{"formula": "W3Mn3C", "sg": "#227", "xc": "DFT-r2SCAN", "maximum atomic magnetic moment μ_max [Bohr magnetons]": 2.90, "magnetization [T]": 0.40, "magnitude of the spin polarization at the Fermi level [%]": 10}